Q: What does LDA give for MgCd2Hg2Se5 in I-4m2 (remark: doubtful: the gap is so narrow that the bands may be crossed or inverted)?
A: The calculated band gap is 0.04 eV.

Q: What does PBEsol give for V2Ir3Si in P4/mmm?
A: The resistivity times mean free path, ρλ (in the basal plane) is 7.944 10⁻¹⁶ Ω m², the resistivity times mean free path, ρλ (along c) is 14.91 10⁻¹⁶ Ω m², the Poisson's ratio (Hill average) is 0.279, the longitudinal speed of sound in a polycrystal is 5.799 km/s, the transverse speed of sound in a polycrystal is 3.209 km/s and the elastic Debye temperature is 449.7 K.

Task: estimate the EAM (force field) result for Ag3Al5 in Cmm2.
Answer: bulk modulus 103 GPa

Task: estimate the PET-OMat-S (machine-learned potential) result for BaSrZn2In2 in P-3m1.
Answer: lowest optical phonon at the zone centre (negative if imaginary) 55.58 cm⁻¹

Q: What does rMS-RPBEl give for Li2ScBiTe4 in P2/m (lattice parameters set to Li2YBiTe4 values)?
A: The calculated band gap is 1.34 eV.

Task: estimate the PBEsol result for Hf2Al in P-62m.
Answer: calculated band gap 0.00 eV

Q: What does SevenNet-l3i5 (machine-learned potential) give for Rh3Zn2Sb in P-3m1?
A: The volume is 15.1 Å³ per atom.

Task: estimate the HSE06+D3(BJ) result for CuC2NH2Br in P-1 (+1.2% isotropic strain within the (010) plane).
Answer: calculated band gap 2.22 eV